compound; system; functional; remark; ε(+2/0) relative to the valence band maximum of bixbyite In2O3 [eV]
amorphous Al2O3/bixbyite In2O3(001) interface with one nearby In atom replaced by Al; 6.6 Å into the bixbyite In2O3 from interface 1; HISS; "one site in one model; the same calculation in HSE06 missed its lab check"; 1.50